DFT results

compound & system & theory & remark & result \\
\hline
O-site-doped InGaZnO4 (R3m, I/(I + O) = 1.56 at.%, N_I = 7.7×10²⁰ cm⁻³) & crystal with Ga and Zn in separate layers, periodic array of neutral dopants, site beside 1 Ga and 3 Zn, at the undoped r2SCAN lattice, no spin-orbit coupling & r2SCAN & not checked against measurements & ΔE_V on doping (host-core aligned) 0.002 eV; band-unfolding weight of the VBM state 59 %; I contribution to the valence band maximum 17 %; doping-induced conduction band edge shift (aligned at the host cores) 0.001 eV; CBM spectral weight 97 %; I-projected weight of the conduction-band edge 0.7 % \\
gas-phase conversion of TaH(CH3O)4 to TaH2(CH3O)3 via protonolysis by H2 with release of CH3OH & - & ωB97M-V//ωB97X-D3(BJ) & - & quantum tunnelling correction factor at 100 °C from the Eckart model for the highest transition state 1; quantum tunnelling correction factor at 200 °C from the Eckart model for the highest transition state 1; quantum tunnelling correction factor at 300 °C from the Eckart model for the highest transition state 1; quantum tunnelling correction factor at 400 °C from the Eckart model for the highest transition state 1 \\